| formula | space group | case | theory | remark | result |
|---|---|---|---|---|---|
| trigonal LiGeSbSe3 | P3m1, no. 156 | - | r2SCAN+rVV10 | - | mass per unit volume 5.32 g/cm³; energy relative to competing phases 47 meV per atom; atomization energy per atom 3.29 eV per atom |
| monoclinic Cu2CdSiTe2S2 | C2, no. 5 | - | HSE | - | theoretical bandgap 1.66 eV |
| orthorhombic V3GaC | Cmcm, no. 63 | (130) surface | r²SCAN | - | surface energy σ 2.21 J/m² |
| cubic ordered Mg0.75Zn0.25S | P-43m, no. 215 | (210) surface | r²SCAN | - | surface energy σ 0.87 J/m² |
| tetragonal Si2BAs | I-42d, no. 122 | (114) surface | r²SCAN | may be polar | surface energy σ 1.57 J/m² |
| monoclinic Pb2As2O5 | P21/c, no. 14 | - | r²SCAN | - | shear modulus 21 GPa; Young's modulus of elasticity 51 GPa |
| triclinic Y36W5SbO72 | P-1, no. 2 | - | r²SCAN | - | E_form -3.59 eV per atom |
| orthorhombic Zr5OsIr2 | Amm2, no. 38 | - | r²SCAN | - | volume per atom 19.3 Å³/atom |
| ScTaC | P-3m1 | - | r²SCAN | - | shear modulus 56 GPa; Young's modulus of elasticity 148 GPa |
| NiMn31N32 | I4/mmm | - | r²SCAN | - | bulk elastic modulus 207 GPa |
| orthorhombic HfNb2C2 | Immm, no. 71 | (011) surface | r²SCAN | - | vacuum work function 3.55 eV |
| monoclinic CaZn7Ta8O28 | C2, no. 5 | - | r2SCANh | - | E_form -2.60 eV per atom |